the gas-phase dissociative ionization e⁻ + CuCp(thf) → Cu(thf) + Cp⁺ + 2 e⁻, thf: tetrahydrofuran | B2GP-PLYP-D3(BJ)//ωB97X-D3(BJ) (remark: not checked against measurements) | thermochemical threshold Eth(0 K): 11.41 eV
the gas-phase dissociative ionization e⁻ + AsH2(NHtBu) → AsH2 + NHtBu⁺ (rearranged) + 2 e⁻ | B2GP-PLYP-D3(BJ)//ωB97X-D3(BJ) (remark: not checked against measurements) | thermochemical threshold Eth(0 K): 7.43 eV
reaction PCl2(NCO)(g) + e⁻ → PCl2(g) + NCO⁻(g) | CCSD(T)//ωB97X-D3(BJ) (remark: not checked against measurements) | thermochemical threshold Eth(0 K): -0.01 eV
gas-phase dissociative ionization e⁻ + GeHMe → GeMe + H⁺ + 2 e⁻ | ωB97M-V//ωB97X-D3(BJ) (remark: not checked against measurements) | thermochemical threshold Eth(0 K): 16.34 eV
the gas-phase dissociative electron attachment e⁻ + TeH(NHMe) → TeH⁻ + NHMe | PBE0-D3(BJ)//ωB97X-D3(BJ) (remark: not checked against measurements) | thermochemical threshold Eth(0 K): -0.16 eV
gas-phase EI fragmentation pathway ReOF5 + e⁻ → ReF5 + O⁺ + 2e⁻ | ωB97M-V//ωB97X-D3(BJ) (remark: not checked against measurements) | thermochemical threshold Eth(0 K): 18.37 eV
gas-phase ion-pair formation e⁻ + GeMe3(vinyl) → GeMe2(vinyl)⁺ + CH3⁻ + e⁻ | r²SCAN-D4//ωB97X-D3(BJ) (remark: not checked against measurements) | thermochemical threshold Eth(0 K): 9.52 eV
gas-phase ion-pair formation e⁻ + ZrCp(OH)3 → ZrCp(OH)2⁺ + OH⁻ + e⁻ | ωB97M-V//ωB97X-D3(BJ) (remark: not checked against measurements) | thermochemical threshold Eth(0 K): 9.24 eV
reaction Sc(OH)2(g) + e⁻ → Sc(OH)⁺(g) + OH(g) + 2e⁻ | B2GP-PLYP-D3(BJ)//ωB97X-D3(BJ) (remark: not checked against measurements) | thermochemical threshold Eth(0 K): 11.51 eV
reaction IrBr(CO)3(g) + e⁻ → IrBr(CO)2⁺(g) + CO(g) + 2e⁻ | r²SCAN-D4//ωB97X-D3(BJ) (remark: not checked against measurements) | thermochemical threshold Eth(0 K): 10.87 eV
gas-phase dissociative ionization e⁻ + n-C6H14 → nPr⁺ (rearranged) + nPr + 2 e⁻, parent molecule: hexane | PBE0-D3(BJ)//ωB97X-D3(BJ) | thermochemical threshold Eth(0 K): 10.79 eV
gas-phase ion-pair formation e⁻ + Ir(acac)(cod) → Ir(acac)⁻ + cod⁺ + e⁻, acac: acetylacetonato, cod: 1,5-cyclooctadiene | r²SCAN-D4//ωB97X-D3(BJ) (remark: not checked against measurements; a ground state's spin is unsure) | thermochemical threshold Eth(0 K): 12.77 eV